compound; symmetry; theory; result
Ga2UBr6; #14; r2SCAN+U; "nearest neighbours (U–Br) 2.77 Å; nearest neighbours (Ga–Br) 2.98 Å"
Na2UO4; Pbca; r2SCAN; "nearest neighbours (U–O) 1.92 Å; nearest neighbours (Na–O) 2.29 Å"
CuNpCl6; C2/m; r2SCAN+rVV10; "nearest neighbours (Cu–Cl) 2.32 Å; nearest neighbours (Np–Cl) 2.53 Å"
Lu2BiGaS6; P21/m; r2SCAN+rVV10; "nearest neighbours (Ga–S) 2.22 Å; nearest neighbours (Lu–S) 2.60 Å; nearest neighbours (Bi–S) 2.65 Å"
YAg2BiS4; #10; r2SCAN; "nearest neighbours (Ag–S) 2.76 Å; nearest neighbours (Y–S) 2.76 Å; nearest neighbours (Bi–S) 2.81 Å"
NaPt3O6; Cmmm; r2SCAN; "nearest neighbours (Pt–O) 1.97 Å; nearest neighbours (Na–O) 2.36 Å"
C10H10BaO8S2; #15; r2SCAN+rVV10; "nearest neighbours (H–O) 0.97 Å; nearest neighbours (H–C) 1.08 Å; nearest neighbours (C–C) 1.37 Å; nearest neighbours (O–S) 1.45 Å; nearest neighbours (Ba–O) 2.74 Å"
Sc2Ni3CuSi4; #115; r2SCAN; "nearest neighbours (Ni–Si) 2.21 Å; nearest neighbours (Cu–Si) 2.32 Å; nearest neighbours (Sc–Si) 2.89 Å"